Calculated properties

r²SCAN gives Ni2PdZr2 in P4/mbm a ΔH_f of -0.6 eV per atom.

r²SCAN gives Hf7O15Sr in P-1 an atomic volume of 12 Å³/atom.

GGA-PBEsol gives Hf3Re in Immm a net spin moment of 0.0 μB per atom.

r²SCAN predicts that the (101) surface plane of La2Ni2O5 in C2/c has a surface formation energy of 1.1 J/m^2.

r²SCAN gives HfNbSn in I4/mmm an elongation of the Wulff shape of 1, a flatness of the Wulff polyhedron of 1.34, a dominant facet family's share of the equilibrium crystal shape (ECS) area of 48.1 %, a mean surface energy of the equilibrium morphology of 1.54 J/m^2, an E_f of a 5 nm nanoparticle of -0.080 eV per atom and a Wulff crystal sphericity of 0.89.

r²SCAN gives AsGe in C2/m a net spin moment of 0.0 μB per atom.

r²SCAN+rVV10 gives carbon at an interstitial site in Hg2MgSSe2 in Cmc2_1 a single-atom carbon binding energy in the host of -4.59 eV, a lattice volume expansion due to a single carbon interstitial of 5.2 Å3 and a difference in total cell magnetic moment (with minus without one interstitial C atom) of 2 μ_B.

r²SCAN predicts that Cl8LiNb3 in Cmce has an atomic volume of 24 Å³/atom.